DFT results

Ir4CoAl5 in P4/mmm | MS2 | calculated energy band gap: 0.00 eV